{"formula": "AlFeBi2O6", "sg": "Pmm2", "case": "under biaxial strain of +2% in the (001) plane", "xc": "r2SCAN+rVV10", "remark": "not the ground state; doubtful", "hole effective mass (harmonic mean over directions) [m₀]": 2.329}
{"formula": "chalcopyrite lithium indium telluride", "case": "+4.5% biaxial (001) strain at constant perpendicular cell length", "xc": "DFT (PBEsol)", "energy relative to the unstrained structure [meV per atom]": 19.29, "average of the two in-plane principal stresses (tension taken as positive) [GPa]": 1.844}
{"formula": "AuSbS2", "sg": "C2/m", "xc": "DFT (PBE)", "remark": "doubtful", "average vF [10⁵ m/s]": 7.905}
{"formula": "Ga3P2As", "sg": "P3m1", "xc": "GFN1-xTB (tight binding)", "remark": "without LO-TO splitting", "highest phonon wavenumber at q = 0 (without LO–TO splitting) [cm⁻¹]": 327}
{"formula": "K5PS4Cl2", "sg": "Amm2", "case": "using the Ag5PS4Cl2 cell parameters", "xc": "DFT (PBE)", "hole effective mass (harmonic mean over directions) [m₀]": 1.343}
{"formula": "AlHf3C", "sg": "Pm-3m", "xc": "DFT-LDA", "mean atomic volume [A^3/atom]": 16.8}
{"formula": "ordered In0.4Ga0.2Al0.4Sb", "sg": "Imm2", "xc": "DFT-LDA", "conduction-band effective mass [m₀]": 0.03}
{"formula": "PbBrI", "sg": "F-43m", "case": "at p = 4 GPa", "xc": "DFT (PBEsol)", "calculated E_gap [eV]": 1.93}
{"formula": "CdZnSe2", "sg": "P3m1", "case": "on the lattice of CdZnS2", "xc": "Stillinger-Weber (force field)", "bulk modulus B0 [GPa]": 92}
{"formula": "InGa5Te5Se", "case": "sheet, +0.75% biaxial strain in its plane", "xc": "RPBE", "calculated direct band gap [eV]": 1.375}
{"formula": "GeSn4", "sg": "R-3m", "case": "-1.2% uniaxial strain along [010]", "xc": "GFN1-xTB (tight binding)", "energy relative to the unstrained structure [meV per atom]": 0.634, "applied uniaxial stress (σ > 0 for tension) [GPa]": -0.602}
{"formula": "Ti3NbO8", "sg": "C2/m", "case": "under biaxial strain of +2.4% in the (001) plane", "xc": "DFT (PBE)", "maximum first-shell bond length around niobium [Å]": 2.027, "out-of-plane strain normal to (001) [%]": -2.869}
{"formula": "LiAgSO4", "sg": "P63", "xc": "MACE-MPA-0 (machine-learned potential)", "wavenumber of the lowest-lying optical phonon at the Brillouin zone centre (negative if imaginary) [cm⁻¹]": -104.6}
{"formula": "ordered Hf0.8Zr0.2N", "sg": "R-3m", "case": "ε_[11-20] = +1%, uniaxial", "xc": "MACE-MPA-0 (machine-learned potential)", "mean atomic volume [A^3/atom]": 11.8}
{"formula": "Fe3Mn6GeSi2", "sg": "P-3m1", "case": "-2.25% biaxial strain in the (0001) plane, other dimensions held", "xc": "WC", "magnetization M [μ_B/atom]": 0.54}
{"formula": "Al7Co3Ti6", "sg": "Pmm2", "xc": "DFT (PBE)", "a-axis lattice constant [Å]": 3.785, "lattice constant b [Å]": 3.985, "c-axis lattice parameter [Å]": 15.63, "ρ_calc [g cm⁻³]": 4.599, "average nearest-neighbor distance [Å]": 2.655, "minimum first-shell coordination distance d_min of Al [Å]": 2.576}
{"formula": "ScTlK2Br6", "sg": "Fm-3m", "case": "at p = 8 GPa", "xc": "DFT (PBE)", "hole effective mass (harmonic mean over directions) [m₀]": 0.373}
{"formula": "BiAuAsI", "sg": "R3m", "case": "using the AuBiAsBr cell parameters", "xc": "PBE+D3(BJ)", "average nearest-neighbor distance [Å]": 2.577, "mean I-site bond distance (CN = 3) [Å]": 2.814}
{"formula": "NiCo2FeB2", "sg": "Cm", "case": "under biaxial strain of +1% in the (001) plane", "xc": "DFT (PBE)", "remark": "doubtful", "maximum first-shell bond length around nickel [Å]": 2.703}
{"formula": "ordered Ba0.5Sr0.5RuO3", "sg": "Amm2", "case": "ε_[100] = +1.5%, uniaxial", "xc": "HSE06 hybrid DFT", "remark": "doubtful", "magnetization M [μ_B/atom]": 0.40}
{"formula": "ordered AgGa0.5Al0.5Te2", "sg": "I-4", "xc": "DFT-LDA", "ΔEf [eV atom⁻¹]": -0.26}
{"formula": "Hg5ZnP2BiAs", "sg": "Amm2", "xc": "RPBE", "remark": "doubtful", "N(E) within ~0.2 eV of EF [states/eV per atom]": 0.161}
{"formula": "MoTiSe4", "sg": "Pmma", "xc": "PBE+D3(BJ)", "maximum first-shell bond length around titanium [Å]": 2.586}
{"formula": "ordered Cd0.8Hg0.2Te", "sg": "R3m", "case": "under biaxial strain of -0.8% in the (0001) plane", "xc": "Stillinger-Weber (force field)", "energy relative to the unstrained structure [meV per atom]": 1.073, "average of the two in-plane principal stresses (tension taken as positive) [GPa]": -0.645}